Calculations on the reaction [C8H18O3P]H* + Ru(EtCp)2 → [C8H18O3P]Ru(EtCp)* + EtCpH (Ru(EtCp)2 = bis(ethylcyclopentadienyl)ruthenium) at a full inhibitor layer of octylphosphonic acid (bound by OctPO3H2 → PC8H18O3* + ½ H2; 5.7 per nm²), less one molecule per cell, on clean (0001) surface of ruthenium (1.57 nm² cell, gas at 10 Pa) with transition-state theory on rev-vdW-DF2//r²SCAN+rVV10 (remark: not checked against measurements; a higher saddle may lie on the way; an inhibitor lifts off the surface, over an unknown barrier; an unconfirmed saddle; the reference layer relaxed to a lower form; with estimated vibrations) yield a log10[k(250 °C)/s⁻¹] for the adsorbed precursor state reacting of -16.6.